Simulation summary

Formula  System  Functional  Remark  Result
reaction Cu(dmap)2* + H* → Cu(dmap)* + Hdmap* on Al/Cu-terminated η2-CuAl(001) (axes b < c < a)  Hdmap: 1-dimethylamino-2-propanol, dmap: 1-dimethylamino-2-propoxide  harmonic transition-state theory on optB88-vdW//rev-vdW-DF2  the same calculation in rev-vdW-DF2 missed its lab check on barriers  log10 of the forward rate constant in s⁻¹ at 200 °C, per site at unit coverages -6.5; log10 of the forward rate constant in s⁻¹ at 300 °C, per site at unit coverages -2.7; log10 of the forward rate constant in s⁻¹ at 400 °C, per site at unit coverages -0.1; log10 kb (s⁻¹ per site, unit coverages) at 300 °C 2.8
MoI4* → MoI3* + I* on Cl-precovered, Si-terminated tetragonal MoSi2(112) (8.1 Cl/nm²)  in-plane cell area 1.24 nm²  harmonic transition-state theory on rev-vdW-DF2  this method missed its lab check on clean surfaces' barriers; the surface itself rearranges; it may split as it lands; the layer has a lower arrangement that the search missed; the layer rearranges into a higher form than its reference, and a lower one may exist; may include a further rebuilding of the surface; no saddle, and the path may rise further; may be too fast, as any rise to the separated fragments isn't counted  decadic logarithm of the forward rate coefficient in s⁻¹ at 200 °C -7.8; decadic logarithm of the forward rate coefficient in s⁻¹ at 300 °C -4.4; decadic logarithm of the forward rate coefficient in s⁻¹ at 400 °C -2.0